Simulation summary

| Formula | Symmetry | Case | Method | Remark | Result |
|---|---|---|---|---|---|
| SiCl<sub>4</sub> adsorbed on the α-cristobalite SiO<sub>2</sub> (101) surface with 2.4 OSiMe3 nm⁻² and 2.4 OH nm⁻² | - | 0.61 intact molecules per nm² | RPBE-D3//r²SCAN+rVV10 | not checked against measurements; distant slab atoms move, so it may depend on the cell's size; one of several forms of this termination | adsorption energy (negative if bound) -0.36 eV |
| transition state of the gas-phase silylation WH2Cp2 + SiH2Cl2 → WH(SiHCl2)Cp2 + H2 | - | reaction path with spin multiplicity 1 | ωB97X-D3(BJ) | - | W-H distance (breaking bond) 1.91 Å; W-H Mayer bond order (breaking bond) 0.38; H-Si distance (breaking bond) 1.69 Å; H-Si Mayer bond order (breaking bond) 0.56; W-Si distance (forming bond) 2.58 Å; W-Si Mayer bond order (forming bond) 0.78 |
| CuAl<sub>2</sub> | I4/mcm, no. 140 | freestanding nanowire (growth direction [001], diameter 1.91 nm), 96 atoms/cell, cell formula Al<sub>64</sub>Cu<sub>32</sub> | RPBE on rescaled r²SCAN geometries | - | density of states at the Fermi level 0.422 states/(eV atom) |
| Σ35 (513)[11-2] symmetric tilt grain boundary in diamond-cubic Si | - | - | PBEsol | not checked against measurements | work of separation 2.86 J/m² |
| ZnInGaO<sub>4</sub> | R3m, no. 160 | Li on the Ga site (Li<sub>Ga</sub>), ordered structure, charge state -2, phonon-carrier scattering neglected, directionally averaged | HSE06 (partly with r²SCAN force constants) + T-matrix and Boltzmann transport | the same calculation in r2SCAN missed its lab check on dopants that give free carriers; the defect's scattering is probably a little low; the real, disordered material conducts heat much less well | threshold defect concentration (lowering the lattice thermal conductivity at 300 K by 10%) 5.7e+19 cm⁻³ |
| aqueous cleavage of the Si-H bond of Si-H on the dimer of a nine-atom cage cut from Si(100) and capped with H (a cluster model of silicon) by F⁻ | - | with 3 extra explicit water molecules and 1 M etchant, via an associative route | ωB97M-V/C-PCM//B3LYP-D4 | this method missed its lab check | Gibbs energy of the product complex relative to the separated reactants (25 °C) -16.4 kJ/mol |
| monoclinic HfO<sub>2</sub> | - | F–H defect pair (F<sub>O</sub>–H<sub>i</sub>), O site surrounded by 3 Hf atoms averaging 2.08 Å away, m<sub>tot</sub>(q = +2) = 0 μB, m<sub>tot</sub>(q = +1) = 1 μB | r²SCAN | one charge is never the lowest (negative U); the pair isn't bound at some charges | mass-weighted displacement ΔQ between the charge states (+2/+1) 1.84 amu^½ Å; largest displacement of an atom between the charge states (+2/+1) 0.16 Å |
| the gas-phase dissociative electron attachment e⁻ + AlMe(OtBu) → Al(OtBu) + CH3⁻ | - | - | ωB97M-V//ωB97X-D3(BJ) | not checked against measurements | thermochemical threshold energy at 0 K 1.18 eV |